Computed values

crystal	symmetry	system	functional	result
Ag<sub>3</sub>Ge<sub>5</sub>P<sub>6</sub>	I-43m	interstitial fluorine atom (F<sub>i</sub>)	the study of a defect (r2SCAN, against HSE06's band edges)	defect formation energy (DFE) with E<sub>F</sub> at the center of the band gap, under defect-favoring growth conditions 1.26 eV; formation energy of the interstitial with the Fermi level at midgap, referenced to the pure element -2.07 eV
ordered inverse spinel TiZn<sub>2</sub>O<sub>4</sub>	-	interstitial lithium atom (Li<sub>i</sub>)	the study of a defect (r2SCAN, against HSE06's band edges, with one trapped carrier's self-interaction removed)	defect formation energy (DFE) with E<sub>F</sub> at the center of the band gap, under defect-favoring growth conditions 0.54 eV; formation energy of the interstitial with the Fermi level at midgap, referenced to the pure element -1.53 eV
ZnBeSi<sub>2</sub>As<sub>4</sub>	I-4	bismuth at the silicon position (Bi<sub>Si</sub>)	the study of a defect (r2SCAN, against HSE06's band edges)	defect formation energy (DFE) with E<sub>F</sub> at the center of the band gap, under defect-favoring growth conditions 1.39 eV; defect formation energy at mid-gap on the lowest-energy site under the most favorable growth conditions 1.39 eV
ZnGeO<sub>3</sub> ilmenite	-	interstitial magnesium atom (Mg<sub>i</sub>)	the study of a defect (r2SCAN, against HSE06's band edges)	defect formation energy (DFE) with E<sub>F</sub> at the center of the band gap, under defect-favoring growth conditions 0.32 eV; formation energy of the interstitial with the Fermi level at midgap, referenced to the pure element -3.31 eV
orthorhombic InAgS<sub>2</sub>	-	strontium at the indium position (Sr<sub>In</sub>)	the study of a defect (r2SCAN, against HSE06's band edges)	defect formation energy (DFE) with E<sub>F</sub> at the center of the band gap, under defect-favoring growth conditions 1.33 eV
zinc-blende GeSi	F-43m	Sc on Si's site	the study of a defect (r2SCAN, against HSE06's band edges)	defect formation energy (DFE) with E<sub>F</sub> at the center of the band gap, under defect-favoring growth conditions 3.13 eV
ordered Mg<sub>0.8</sub>Zn<sub>0.2</sub>Se	R3m	lead at the selenium position (Pb<sub>Se</sub>)	the study of a defect (r2SCAN+rVV10, against HSE06's band edges)	defect formation energy (DFE) with E<sub>F</sub> at the center of the band gap, under defect-favoring growth conditions 3.40 eV
TlI-type SnS	-	interstitial chlorine atom (Cl<sub>i</sub>)	the study of a defect (r2SCAN+rVV10, against HSE06's band edges)	defect formation energy (DFE) with E<sub>F</sub> at the center of the band gap, under defect-favoring growth conditions 1.96 eV; formation energy of the interstitial with the Fermi level at midgap, referenced to the pure element 0.32 eV